Q: What does r²SCAN+rVV10 give for a free-standing (001) film of 6 cation layers cut from monoclinic (P21/c) HfO2 (with 1 × (O replaced by NH) on each face per 26 Å² cell) (remark: not checked against measurements)?
A: The surface stress along the 5.09 Å cell edge (tensile positive) is 2.25 N/m, the surface stress in the in-plane direction orthogonal to the 5.09 Å edge of the surface cell (positive values tensile) is 4.11 N/m and the magnitude of the surface stress f<sub>xy</sub> (x along the 5.09 Å cell edge) is 5.32 N/m.